DFT results

Within PBEsol, Ba<sub>2</sub>SeS (space group P4/mmm) (+1.2% (001) biaxial strain) is found to have a lattice parameter a of 4.623 Å, a c-axis lattice parameter of 6.439 Å, a calculated density of 4.653 g/cm^3, a nearest-neighbor distance averaged over all atoms of 3.220 Å, a shortest S–neighbor distance in the first coordination shell of 3.220 Å and a distance from sulfur to the furthest atom in its first coordination sphere of 3.269 Å.
Sn3GeS2Se6 (space group P-3m1) (+0.8% biaxial strain in the (0001) plane) was studied in PBE+D3(BJ), where its lattice parameter a equals 3.772 Å, its c-axis lattice parameter equals 23.47 Å, its calculated density equals 5.551 g/cm^3, its nearest-neighbor distance averaged over all atoms equals 2.665 Å, its shortest Se–neighbor distance in the first coordination shell equals 2.625 Å and its distance from selenium to the furthest atom in its first coordination sphere equals 2.714 Å.
Mn<sub>2</sub>PdCo<sub>3</sub> (space group P3m1) was studied in PBEsol, where its lattice parameter a equals 2.515 Å, its c-axis lattice parameter equals 12.21 Å, its calculated density equals 9.755 g/cm^3, its nearest-neighbor distance averaged over all atoms equals 2.430 Å, its shortest Pd–neighbor distance in the first coordination shell equals 2.515 Å and its distance from palladium to the furthest atom in its first coordination sphere equals 2.638 Å.
NiCo<sub>2</sub>Si<sub>6</sub> (space group Immm) was studied in PBEsol, where its lattice parameter a equals 3.760 Å, its b-axis length equals 5.334 Å, its c-axis lattice parameter equals 11.29 Å, its calculated density equals 5.061 g/cm^3 and its nearest-neighbor distance averaged over all atoms equals 2.297 Å.
Within PBE, CuAu-ordered InGaSb2 (space group P-4m2) (-3% biaxial strain in the (110) plane) is found to have a lattice parameter a of 4.538 Å, a c-axis lattice parameter of 6.251 Å, a calculated density of 5.531 g/cm^3, a nearest-neighbor distance averaged over all atoms of 2.726 Å, a shortest In–neighbor distance in the first coordination shell of 2.818 Å and a distance from indium to the furthest atom in its first coordination sphere of 2.818 Å.
NiBiO<sub>2</sub>F<sub>2</sub> (space group C2/c) was studied in PBE+U, where its lattice parameter a equals 11.89 Å, its b-axis length equals 5.356 Å, its c-axis lattice parameter equals 5.442 Å and its cell angle beta (conventional cell) equals 113.1 degrees.
Within PBEsol, Nb5P6 (space group P63/mcm) (+1.5% biaxial strain in the (0001) plane) is found to have a lattice parameter a of 6.098 Å, a c-axis lattice parameter of 11.38 Å, a calculated density of 5.891 g/cm^3, a nearest-neighbor distance averaged over all atoms of 2.496 Å, a shortest Nb–neighbor distance in the first coordination shell of 2.496 Å and a distance from niobium to the furthest atom in its first coordination sphere of 2.576 Å.
Within PBEsol, SrHfO3 (space group Imma) (-0.5% uniaxial strain along [100]) is found to have a lattice parameter a of 5.727 Å, a b-axis length of 8.092 Å, a c-axis lattice parameter of 5.787 Å, a calculated density of 7.779 g/cm^3, a nearest-neighbor distance averaged over all atoms of 2.152 Å and a shortest Sr–neighbor distance in the first coordination shell of 2.499 Å. When unstrained SrHfO3 (orthorhombic perovskite, Pnma) is measured, the density is 7.6 g/cm³.